1. Li3V2O2(PO4)2 (P-1, No. 2): r2SCAN+U mean atoms-in-molecules (AIM) charge on Li 0.90 e, mean atoms-in-molecules (AIM) charge on V 2.14 e, mean atoms-in-molecules (AIM) charge on P 3.89 e, mean atoms-in-molecules (AIM) charge on O -1.48 e
2. Fe2ZrI8 (C2/m): r2SCAN+U+rVV10 m*_DOS (electrons) 7.1 m_0, conduction band effective density of states N_c at 300 K 4.8e+20 cm⁻³, gap to the next-higher conduction band in the same spin channel 0.18 eV, hole effective mass 2.2 m_0, hole density-of-states effective mass 3.2 m_0, effective density of states in the valence band at 300 K 1.4e+20 cm⁻³